Compound & System & Theory & Remark & Result \\
\hline
methyl-functionalized amorphous SiO$_{2}$ (model of SiOCH) with 2.8 Si-CH$_{3}$/nm² and 1.4 OH/nm² & H2O adsorbed on a full inhibitor layer of (dimethylamino)trimethylsilane (bound by SiMe3(NMe2) + H* → SiC3H9* + C2H7N; 0.7 per nm²), 1.45 nm² of surface per supercell & transition-state theory on r2SCAN+rVV10 & this method missed its lab check on layers' densities and losses; one patch of a glass that a learned potential made; the slab may have a lower form & molecular desorption activation energy from the local Arrhenius slope at 250 °C 0.23 eV; log10 of the prefactor of molecular desorption in s⁻¹ at 250 °C 14.4; 150 °C rate constant for desorption as the intact molecule, as log10(k/s⁻¹) 11.6; 250 °C rate constant for desorption as the intact molecule, as log10(k/s⁻¹) 12.2; 350 °C rate constant for desorption as the intact molecule, as log10(k/s⁻¹) 12.5; 450 °C rate constant for desorption as the intact molecule, as log10(k/s⁻¹) 12.7 \\
clean (110) facet of W & MoOF4 adsorbed on a full inhibitor layer of acetic acid (bound by AcOH → C2H3O2* + ½ H2; 7.4 per nm²), less one molecule per cell,, 1.48 nm² of surface per supercell & transition-state theory on r2SCAN+rVV10 & not checked against measurements; the inhibitors move aside, over an unknown barrier; with estimated vibrations & molecular desorption activation energy from the local Arrhenius slope at 400 °C 2.08 eV; log10 of the prefactor of molecular desorption in s⁻¹ at 400 °C 18.5; 250 °C rate constant for desorption as the intact molecule, as log10(k/s⁻¹) -1.5; 400 °C rate constant for desorption as the intact molecule, as log10(k/s⁻¹) 3.0; 550 °C rate constant for desorption as the intact molecule, as log10(k/s⁻¹) 5.8 \\
β-Si3N4(0001) with 6.0 OH and 6.0 NH per nm² & bis(acetylacetonato)dicarbonylruthenium adsorbed, 1.50 nm² cell & transition-state theory on HSE06-D3(BJ)//r2SCAN+rVV10 & not checked against measurements; the slab has a lower form & molecular desorption activation energy from the local Arrhenius slope at 250 °C 0.84 eV; 150 °C rate constant for desorption as the intact molecule, as log10(k/s⁻¹) 9.6; 250 °C rate constant for desorption as the intact molecule, as log10(k/s⁻¹) 11.5; 350 °C rate constant for desorption as the intact molecule, as log10(k/s⁻¹) 12.8 \\
bare Ru(0001) & bis(2,4-dimethylpentadienyl)ruthenium adsorbed on a full inhibitor layer of aniline (bound by aniline → C6H6N* + ½ H2; 1.9 per nm²), less one molecule per cell,, 1.57 nm² cell & transition-state theory on rev-vdW-DF2//r2SCAN+rVV10 & not checked against measurements; with estimated vibrations & molecular desorption activation energy from the local Arrhenius slope at 250 °C 2.30 eV; 150 °C rate constant for desorption as the intact molecule, as log10(k/s⁻¹) -7.7; 250 °C rate constant for desorption as the intact molecule, as log10(k/s⁻¹) -2.5; 350 °C rate constant for desorption as the intact molecule, as log10(k/s⁻¹) 1.1 \\